1. SnSSe, sheet: r2SCAN (remark: doubtful) electron affinity 5.06 eV
2. CuI (cuprous iodide), two-dimensional structure: HSE06 electron affinity 2.28 eV